First-principles data

Within PBEsol+D3(BJ), InGa3O6 (R3) is found to have a mixing energy relative to In$_{2}$O$_{3}$ and Ga$_{2}$O$_{3}$ in the R$\bar{3}$c structure of 19.68 meV per atom.
Within SevenNet-l3i5+D3(BJ) (machine-learned potential), InGaO$_{3}$ (R3c) is found to have a mixing energy relative to In$_{2}$O$_{3}$ and Ga$_{2}$O$_{3}$ in the R$\bar{3}$c structure of 21.53 meV per atom.